First-principles data

When Ag2 Pt5 Zr1 (space group I4/mmm, no. 139) is calculated with DFT (r2SCAN), the reflectance at 589 nm is 56.78 %, the refractive index at 589 nm is 3.821, the extinction coefficient at 589 nm is 3.482, the refractive index at 193 nm is 1.343 and the extinction coefficient at 193 nm is 1.859.